Simulation summary

## N<sub>2</sub>H<sub>4</sub>* on (CH<sub>3</sub>)<sub>3</sub>CN-precovered Mo(110), 1.7 (CH<sub>3</sub>)<sub>3</sub>CN nm⁻², lateral cell area: 1.75 nm²
optB88-vdW//rev-vdW-DF2 results
remark: the same calculation in rev-vdW-DF2 missed its lab check on clean surfaces; the clean surface's cell may differ in width
adsorption energy difference from the bare surface (positive if weaker): 0.08 eV

## low-density non-crystalline InGaZnO<sub>4</sub> (mass density 4.75 g/cm³), O atom (bonded to 2 In and 2 Zn; 2.59 Å from the defect) at an O vacancy (charge 0; the missing O was bonded to 1 In and 3 Zn; nearest metals Zn at 1.6 Å, In at 1.6 Å, Zn at 2.3 Å, Zn at 3.0 Å and Zn at 3.1 Å)
DFT (r2SCAN) results
remark: not checked against measurements; a learned potential made the glass; includes a lasting rearrangement of the glass; with the core hole its sign may differ
O 1s XPS binding energy shift (initial-state approximation) referenced to the mean of all O sites in the defect-free film: -0.24 eV
initial-state chemical shift of the O 1s XPS binding energy from the same atom's defect-free value: -0.03 eV

## gas-phase dissociation Mg(tBu)Cl → Mg(tBu) + Cl
r2SCAN-D4//ωB97X-D3(BJ) results
remark: not checked against measurements
BDE(0 K): 4.72 eV

## complexation reaction [ZnCl<sub>2</sub>(H<sub>2</sub>O)<sub>2</sub>] + Cl⁻ ⇌ [ZnCl<sub>3</sub>(H<sub>2</sub>O)]⁻ + H<sub>2</sub>O in aqueous solution
DLPNO-CCSD(T)/CBS//B3LYP-D4 plus ωB97M-V/SMD solvation with no outer waters results
remark: the same calculation in ωB97M-V/SMD missed its lab check; the method's mean absolute error on like measurements is 9.5 log units
log10 of the association constant at 25 °C: 9.0